polar o-phase (Pca21) ZrO2 (001) film with 6 layers of metal ions and vacuum on both sides, 1 by 2 cell, polar axis c, positive face gains 1 F⁻ and negative face has as many O swapped out for F per 53 Å² cell | one-shot HSE06 on r2SCAN+rVV10 orbitals and geometries (remark: not checked against measurements; the k-mesh can miss a band edge) | ionization potential of the positively poled surface: 8.92 eV | ionization potential (IP) of the negative polar face: 8.47 eV | electron affinity (EA) on the face with positive polarisation charge: 3.69 eV | E_ea (negatively polarised face): 3.23 eV | calculated electronic band gap (counting any surface states): 5.23 eV
antipolar o-Hf0.5Zr0.5O2 (100) film (Pbca, freestanding, 6 cation layers thick), indices based on a 10.0 × 5.2 × 5.1 Å unit cell, layered Hf/Zr ordering, 1 adsorbed H2O per face, 27 Å² surface cell | HSE06 on r2SCAN+rVV10 geometries (remark: this method missed its lab check; sensitive to the arrangement of H; the k-mesh can miss a band edge) | ionization energy (IE) from the bulk VBM to the mean vacuum level of the two faces: 7.76 eV
a free-standing (010) film of 5 cation layers cut from polar orthorhombic (Pmn21) HfO2, indexed on a 3.4 × 5.1 × 3.8 Å cell, bare | r2SCAN+rVV10 (remark: the same calculation in HSE06 missed its lab check; the k-mesh can miss a band edge) | bulk-referenced IP of the surface with the higher vacuum energy: 8.43 eV | ionization energy from the bulk VBM at the surface with the lower vacuum level: 7.77 eV
(100) slab in vacuum with 10 cation layers cleaved from bulk α-PbO2-type TiO2 (space group Pbcn), 4.5 x 5.5 x 4.9 Å reference cell for hkl, uncovered surfaces | one-shot HSE06 on r2SCAN+rVV10 orbitals and geometries (remark: this method missed its lab check; the k-mesh can miss a band edge) | ionization energy (IE) from the bulk VBM to the mean vacuum level of the two faces: 8.82 eV